DFT results

Within r²SCAN, Mg16Cr7N24Se in Pm, #6 is found to have an E_form of -0.78 eV per atom.

Ca4Ta6O19 in I23 was studied in r²SCAN, where its volumetric mass density equals 6.49 g/cm³, its signed distance to the hull of all other phases (positive above) equals 117 meV/atom and its atomization energy per atom equals 6.98 eV per atom.

Cs2NaAsBr6 in Fm-3m, #225 was studied in an optimally tuned hybrid (PBE-based, with a spin-orbit correction), where its calculated optimally tuned hybrid-functional separation between the lowest direct gap and the fundamental gap equals 0.23 eV.

LaGaSe2 in P21/m, #11 was studied in r²SCAN, where its magnetic moment per atom equals 0.00 Bohr magnetons per atom.

a CrB-type YGe(1 1 1) slab (slab: large) was studied in RPBE, where its energy of oxygen adsorption with the revised Perdew–Burke–Ernzerhof (RPBE) functional equals -1.154 eV.

Within r²SCAN, Hf6Co7Ga16 in Fm-3m is found to have an atomic volume of 14.6 Å3/atom.

NaZr4Te2Se6 in C2/m, #12 was studied in r²SCAN, where its magnetic moment per atom equals 0.00 Bohr magnetons per atom.

NaCdAsO4 in Pnma, #62 was studied in HSE, where its calculated direct band gap equals 4.06 eV.

Hf3In5 in Cmmm, #65 was studied in r2SCAN, with faces that a learned potential relaxed and DFT didn't, where its formation energy of a 5 nm nanoparticle from MLIP-relaxed slabs (no DFT relaxation) equals 0.020 eV per atom.

a LiPdSb(11-24) slab in P63/mmc, #194 was studied in GGA-PBEsol, where its E_surf equals 0.72 J m-2.

Within RPBE, the (311) surface of CdV2O4 in Fd-3m is found to have an energy of hydrogen adsorption with the revised Perdew–Burke–Ernzerhof (RPBE) functional of -0.36 eV, an energy of chlorine adsorption with the revised Perdew–Burke–Ernzerhof (RPBE) functional of -1.97 eV and a ΔE_H* − ΔE_Cl* (RPBE) of 1.61 eV.

Within evGW0 from r2SCAN, Rb2Pt(CN)4 in Imma, #74 is found to have an evGW0 direct band gap of 4.75 eV.

Tl2Ba3O6 in I4/mmm, #139 was studied in r2SCAN+rVV10, where its elastic shear modulus equals 30 GPa and its Young's modulus E equals 81 GPa.

Cd2SiTe4 in I-42m, #121 was studied in r²SCAN, where its bulk modulus B0 equals 26 GPa.

Within RPBE, an AuCu3-type MgPd3(1 1 1) slab is found to have an energy of hydrogen adsorption with the revised Perdew–Burke–Ernzerhof (RPBE) functional of -0.409 eV, a RPBE Ead(CO) of -1.61 eV and a H adsorption energy minus CO adsorption energy (RPBE) of 1.20 eV.

CuGeAsS in R3m was studied in r2SCAN+rVV10, where its bulk modulus B0 equals 80 GPa.

Within RPBE, the (111) surface of W3Fe3C in Fd-3m is found to have a DFT-RPBE adsorption energy Ead of molecularly adsorbed CO of -1.56 eV.

Within r²SCAN, a neutral La vacancy in LaPdCd2 in Cmcm (La-rich) is found to have a formation energy E_f of 3.00 eV.

Within r2SCANh, Cu16In8Al7SbSe16S16 in P1, #1 (ISPIN = 1) is found to have an E_form of -0.72 eV per atom.

ZrTa3C4 in I4/mmm, #139 was studied in r²SCAN, where its elastic shear modulus equals 220 GPa and its Young's modulus E equals 535 GPa.

Tl2CdSiTe4 in I-42m, #121 was studied in r2SCAN+rVV10, where its elastic shear modulus equals 13 GPa and its Young's modulus E equals 34 GPa.

The (110) surface of chalcopyrite CdSiAs2 in I-42d was studied in the study of adsorption in HSE06+D4 (starting from r2SCAN's structures), where its H* adsorption energy ΔE_ads (hybrid DFT, HSE06+D4) equals 0.03 eV.

HgInPTe in R3m was studied in HSE, where its calculated direct band gap equals 0.13 eV.

olivine Mn2GeO4 was studied in r2SCAN+U, where its maximum on-site magnetic moment equals 4.26 Bohr magnetons, its net magnetization equals 0.00 T and its energy gain of the FM state over the most stable alternative spin configuration equals -21 meV per magnetic atom.